First-principles data

[r2SCAN meta-GGA] (001)-oriented orthorhombic lanthanum yttriate surface, 8.8 Å film: CBM depth below vacuum = 1.61 eV
[DFT-LDA] (010)-oriented Sn2Ta surface (Fddd), 9.8 Å film (remark: doubtful: it includes the strain energy of another functional's geometry): surface energy γ = 1.54 J m-2
[r2SCAN meta-GGA] (100)-oriented GaVHf surface (P4/nmm), 3.7 Å film: surface energy γ = 2.27 J m-2
[HSE06 hybrid DFT] Al3PtHf3Ge2 (P31m), Ge_Al[0], 27-atom cell, from the pure elements (remark: doubtful: it includes the strain energy of another functional's geometry): formation enthalpy = 1.07 eV